Computed values

r2SCAN+rVV10//rev-vdW-DF2 gives an adlayer of atomic P on Ru(0001) (1.02 nm² cell) an average formation energy per adsorbate with respect to PH3 and H2 gases, 1.0 adsorbates/nm² of -2.41 eV, an average formation energy per adsorbate with respect to PH3 and H2 gases, 3.9 adsorbates/nm² of -2.30 eV, an average formation energy per adsorbate with respect to PH3 and H2 gases, 5.9 adsorbates/nm² of -2.12 eV, an average formation energy per adsorbate with respect to PH3 and H2 gases, 7.9 adsorbates/nm² of -2.07 eV, an average formation energy per adsorbate with respect to PH3 and H2 gases, 9.8 adsorbates/nm² of -1.91 eV and an average formation energy per adsorbate with respect to PH3 and H2 gases, 11.8 adsorbates/nm² of -1.74 eV. optB88-vdW//rev-vdW-DF2 gives an adsorbed OH layer on the Si-terminated (210) surface of TiSi (lattice constants b < c < a) (cell cross-section 0.97 nm^2) (remark: not checked against measurements; the surface itself rearranges) an average formation energy per adsorbate with respect to H2O and H2 gases, 16.4 adsorbates/nm² of -0.97 eV.